Calculated properties

hydroxyl-covered monoclinic HfO2(001) with a bridging OH density of 7.6 × 10¹⁴ cm⁻², F atom (bonded to Hf of the surface) of reacted ClF3 (split into ClF2 (on Hf and O) and F (on Hf)), coverage 0.95 × 10¹⁴ cm⁻² by HSE06 ΔSCF on r2SCAN+rVV10 geometries (remark: not checked against measurements; other products may be lower) -> core-level F 1s binding-energy shift (relative to F bonded to Cl in gaseous ClF3, a mean over 3 such atoms) -4.52 eV